Simulation summary

With r2SCAN, we obtain for the (010) surface of Mg2CdZnSe4 (Pmn21) an E_surf of 0.37 J/m².
With HSE06+MBD-FI, we obtain for 1T-platinum diselenide (scheme: MBD-FI, parts: layers) an exfoliation energy at the HSE06+MBD-FI level of 15.2 meV/Å².
With r2SCAN, we obtain for a neutral missing O atom (v_O) in rhombohedral indium gallium zinc oxide (R3m) (O-rich chemical potentials) a formation energy of 4.51 eV.
Calculations on a neutral missing Te atom (v_Te) in rhombohedral Ag₃BiTe₃ (R-3) with r²SCAN+rVV10 yield a net moment change per monovacancy (ΔM_vac) of 0.00 μB.
Calculations on monoclinic Cu₂CdSnSe₂S₂ (C2) with the study of doping limits (r²SCAN, against HSE06's band edges) yield an n-type doping limit below the conduction band minimum of 0.153 eV and a VBM-referenced Fermi energy at the hole-doping limit of 0.13 eV.
Calculations on monoclinic La₃BCCl₃ (P2₁/m) with r2SCAN (remark: the magnetic order is undecided) yield a max. atomic moment of 0.13 μB, a magnetic polarization J of 0.05 T and a spin polarization ratio at the Fermi energy (absolute value) of 22 %.
With r²SCAN+rVV10, we obtain for hexagonal germania a magnetic moment per atom of 0.00 μ_B/atom.
With r²SCAN, against HSE06's band edges, we obtain for Au on Bi's site in Bi2Mo3O12 (P21/c) an E_C − E_D of 2.77 eV, an E_A − E_V of 1.75 eV and a deepest defect level measured from the nearest band edge of 1.79 eV.
With r²SCAN+rVV10, we obtain for Sc6Cu2Al (Immm) (remark: the magnetic order is undecided) a magnetic moment per atom of 0.05 μ_B/atom.
Calculations on orthorhombic NaInTe₂ (Ibam) with r²SCANh yield a ΔH_f of -0.78 eV/atom.
Calculations on a tetragonal NaGaTe₂(1 0 0) slab (I4/mcm) with r2SCAN (remark: on (100), C next to Ga, H to Te) yield a r2SCAN CH₄* dissociation barrier of 2.57 eV, a kinetic barrier to dissociative adsorption of CH₄ gas with the r2SCAN meta-GGA of 2.486 eV, a r2SCAN dissociative adsorption energy of CH₄ (adjacent fragments) of 1.79 eV and a TS energy for CH₄ bond scission calculated with the r2SCAN meta-GGA of 2.49 eV.
With r2SCAN, we obtain for rhombohedral Sc₂HfN₂ (R-3m) a density ρ of 6.95 g cm⁻³, a decomposition energy ΔE_d (compound minus competing phases) of 81 meV atom⁻¹, a cohesive energy of 6.48 eV/atom and a DOS at the Fermi level of 0.37 per eV per atom.
Calculations on cubic In₂V₂O₇ (Fd-3m) with r2SCAN yield a cell volume per atom of 10.8 Å^3/atom.
With r2SCAN, we obtain for monoclinic TlThF₅ (P2₁/c) a cell volume per atom of 16.5 Å^3/atom.
With HSE06, we obtain for half-Heusler YbNiBi a computed E_g of 0.00 eV.
Calculations on Ga3AlP4 (I-42m) with HSE06 yield a hole Fermi surface complexity factor (HSE06) of 2.3, a hole mass m_h along the lowest-mass direction with the HSE06 hybrid functional of 0.55 m0, a largest principal hole effective mass (HSE06) of 0.57 m0, a min[E_VB1(k) − E_VB2(k)] for the top two valence bands near the VBM (HSE06) of 0.00 eV, an assured valence-band Fermi surface complexity factor N_v*K* from HSE06 of 2.3 and an assured hole density-of-states effective mass (HSE06) of 0.96 m0.